Q: What does a mean-field microkinetic model on optB88-vdW//rev-vdW-DF2 (worse than guessing on published processes) give for AB-type Pt-on-Pt(111) thermal ALD (A = Pt(acac)2, B = Zn(C2H5)2) (doses: 10 Pa for 2 s then 100 Pa for 10 s, with 5 s purges, acac: acetylacetonate) (remark: this model missed its lab check; the model has no sink for the precursor's carbon, so any that stays limits growth; no growth of Pt, with solid C favoured; that may be false, as this functional puts deposition too far uphill)?
A: The net GPC (Pt, 100 °C) is 0.00 atoms/nm², the net GPC (Pt, 200 °C) is 0.00 atoms/nm² and the net GPC (Pt, 300 °C) is 0.00 atoms/nm².